compound & symmetry & experimental value & functional & result \\
\hline
Na2Zn4O5 & C2/m & - & r2SCAN & density 4.85 g cm⁻³; E_hull (compound itself excluded from the hull) 0 meV per atom; cohesive energy 3.63 eV per atom \\
PbTaO3 & Fd-3m & - & PBE & density 9.45 g cm⁻³; E_hull (compound itself excluded from the hull) 67 meV per atom; cohesive energy 6.30 eV per atom; density of states at the Fermi level 0.24 per eV per atom \\
NiSiO3 & R-3 & - & r2SCAN+U & density 5.12 g cm⁻³; E_hull (compound itself excluded from the hull) 89 meV per atom \\
CsSn2Br5 & I4/mcm & - & r2SCAN+rVV10 & density 4.73 g cm⁻³; E_hull (compound itself excluded from the hull) -21 meV per atom; cohesive energy 3.07 eV per atom \\
Mg2S5 & Pc & - & r2SCAN & density 2.54 g cm⁻³; cohesive energy 3.36 eV per atom \\
Fe3VO6 & C2/m & - & r2SCAN+U & density 4.77 g cm⁻³; E_hull (compound itself excluded from the hull) 38 meV per atom \\
Cs4Fe4O7Cl2 & P-3 & - & PBE & density 3.74 g cm⁻³; cohesive energy 4.32 eV per atom \\
Ba3LaSb3 & Cc & - & r2SCAN+rVV10 & density 5.65 g cm⁻³; cohesive energy 4.14 eV per atom \\
KLiNiSe2 & I-4m2 & - & r2SCAN+rVV10 & density 4.04 g cm⁻³; E_hull (compound itself excluded from the hull) 64 meV per atom; cohesive energy 3.51 eV per atom; density of states at the Fermi level 0.30 per eV per atom \\
BiGeTaO6 & P-1 & - & r2SCAN+rVV10 & density 7.98 g cm⁻³; cohesive energy 5.82 eV per atom \\
Mn3RhSi & P2_1 & - & PBE & density 7.59 g cm⁻³; E_hull (compound itself excluded from the hull) 83 meV per atom; cohesive energy 4.67 eV per atom; density of states at the Fermi level 0.79 per eV per atom \\
monoclinic GeP & - & GeP (tetragonal high-pressure phase (distorted NaCl), quenched, I4mm): density = 4.9 g/cm³ (X-ray density) & r2SCAN & density 3.79 g cm⁻³; E_hull (compound itself excluded from the hull) -13 meV per atom; cohesive energy 3.66 eV per atom \\